Simulation summary

We ran rev-vdW-DF2 on the reaction Ru(cyclo[C(CH(CH2)(CH3))CHCHC(CH3)CHCH])(chd)* → Ru(chd)* + cyclo[C(CH(CH2)(CH3))CHCHC(CH3)CHCH]* on Ru(10-15) (chd: 1,3-cyclohexadiene) (remark: the barrier may be too low, as DFT didn't follow the whole path) and found that its d(Ru–C) at the transition state for the bond being cleaved is 2.55 Å, its rigid-slab imaginary frequency at the first-order saddle point, given as a positive number is 130 cm-1, its total net Bader charge of the adsorbed species in the TS geometry is -0.87 e and its ZPE difference between transition state and initial state is -0.01 eV.